We ran transition-state theory on r²SCAN+rVV10 on the reaction Si-O + HBr → Si-Br + H-O of one molecule with one Si-O bond in non-crystalline SiO2 of normal mass density from a bond-switching simulation (for one 1.63 Å Si–O bond selected for low product energy, attacked Si coordinated by 4 O, leaving O by 2 Si, Si–O–Si angle 133°) (remark: not checked against measurements; the glass is a bond-switching model; may be several orders of magnitude too high; rough, as the saddle's unstable mode wasn't resolved; no tunnelling or back reaction) and found that its log10 of the rate constant in s⁻¹ from the pre-reaction complex at 25 °C is -7.4 and its common logarithm of the rate per bond in s⁻¹ at sorption equilibrium with 1 bar of gas at 25 °C is -7.5. When fluorine in-diffusion at the Si/Ti-terminated C54-TiSi2(131) surface (axes a < b < c, the most weakly bound atom of an adsorbed layer of 5.4 F atoms/nm² (4 per cell), with the others left on the surface, from its most stable site on the surface to that up to 2.15 Å deep) is calculated with r²SCAN+rVV10 + harmonic transition-state theory on rescaled rev-vdW-DF2 geometries and vibrations (remark: not checked against measurements; the saddle leads to a state with a displaced host atom), the base-10 logarithm of the rate constant in s⁻¹ at 200 °C is -15.4, the base-10 logarithm of the rate constant in s⁻¹ at 300 °C is -10.6 and the base-10 logarithm of the rate constant in s⁻¹ at 400 °C is -7.1. When the reaction Al-O + H2O → Al-OH + H-O of one molecule with one Al-O bond in vitreous LaAlO3 (one typical site, d(Al–O) = 1.75 Å, ∠Al–O–X = 85°, 121° and 126° to this bond, attacked Al coordination 4 O, leaving O coordination 2 Al + 2 La) is calculated with transition-state theory on r²SCAN+rVV10 (remark: not checked against measurements; a learned potential made the glass; other bonds change too; the search is unsure in glasses with a metal; includes the molecule's move from another atom, where it may react more easily; no tunnelling or back reaction), the log10 of the rate constant in s⁻¹ from the pre-reaction complex at 400 °C is 8.4 and the log10 of the rate constant in s⁻¹ from the pre-reaction complex at 900 °C is 10.6. We ran BEEF-vdW + harmonic transition-state theory on rescaled rev-vdW-DF2 geometries and vibrations on O out-diffusion at the Si-terminated tetragonal WSi2(112) surface (initial state: most stable site 2.15–4.3 Å deep, final state: most stable subsurface site down to 2.15 Å, moving atom: the most weakly adsorbed of 4 O per cell (4.8 nm⁻²), others remain adsorbed) (remark: not checked against measurements; a lower route may have been missed) and found that its base-10 logarithm of the rate constant in s⁻¹ at 200 °C is 5.4, its base-10 logarithm of the rate constant in s⁻¹ at 300 °C is 6.7 and its base-10 logarithm of the rate constant in s⁻¹ at 400 °C is 7.7. When the reaction Si-N + H2 → Si-H + H-N of one molecule with one Si-N bond in a-SiCN:H (21 at.% H, Si46N32C26H28) (one site chosen for a low TS energy: bond length 1.94 Å, Si under attack bound to 2 N and 2 C, departing N bound to 3 Si at 103° and 144° from the bond) is calculated with transition-state theory on r²SCAN+rVV10 (remark: not checked against measurements; the glass is a bond-switching model; this glass's gap and easiest reactions may be those of defects; no tunnelling or back reaction), the log10 of the rate constant in s⁻¹ from the pre-reaction complex at 400 °C is 6.0, the common logarithm of the rate per bond in s⁻¹ at sorption equilibrium with 1 bar of gas at 400 °C is -2.9, the log10 of the rate constant in s⁻¹ from the pre-reaction complex at 900 °C is 8.3 and the common logarithm of the rate per bond in s⁻¹ at sorption equilibrium with 1 bar of gas at 900 °C is 1.1. We ran RPBE + harmonic transition-state theory on rescaled rev-vdW-DF2 geometries and vibrations on outward transport of oxygen atoms at the ScSi (010) facet terminated by scandium (with c < a < b, 1.7 oxygen atoms per square nanometre, from its most favourable site no deeper than 2.15 Å to its most favourable site on the surface) (remark: not checked against measurements; run without spin, though it may be magnetic) and found that its base-10 logarithm of the rate constant in s⁻¹ at 200 °C is -0.2, its base-10 logarithm of the rate constant in s⁻¹ at 300 °C is 2.1 and its base-10 logarithm of the rate constant in s⁻¹ at 400 °C is 3.7. We ran rev-vdW-DF2 + harmonic transition-state theory on inward diffusion of B at the Ru(10-10) surface (1.4 B atoms/nm², from its most stable site up to 2.15 Å deep to that 2.15 to 4.3 Å deep) (remark: not checked against measurements; a host atom moved far off its site) and found that its base-10 logarithm of the rate constant in s⁻¹ at 200 °C is -14.5, its base-10 logarithm of the rate constant in s⁻¹ at 300 °C is -9.7 and its base-10 logarithm of the rate constant in s⁻¹ at 400 °C is -6.4. We ran transition-state theory on r²SCAN+rVV10 on the reaction La-O + NH3 → La-NH2 + H-O of one molecule with one La-O bond in amorphous La2Hf2O7 (at one 2.43 Å bond picked for a low transition state, with the attacked La bonded to 5 O, and the leaving O to 1 Hf and 2 La at angles of 118° and 129° to the bond) (remark: not checked against measurements; a learned potential made the glass; other bonds change too; may be several orders of magnitude too high; the search is unsure in glasses with a metal; the attacked bond doesn't fully break; no tunnelling or back reaction) and found that its log10 of the rate constant in s⁻¹ from the pre-reaction complex at 25 °C is 10.7 and its common logarithm of the rate per bond in s⁻¹ at sorption equilibrium with 1 bar of gas at 25 °C is 2.7.